Simulation summary

When Pb₄Si₄Ge₃C₅ [Imm2, orthorhombic] is calculated with PBEsol (remark: doubtful: the cell and its end members may not have kept one structure), the energy of mixing from PbSiGe2 and PbSiC2 in the Amm2 structure is 64.60 meV/atom.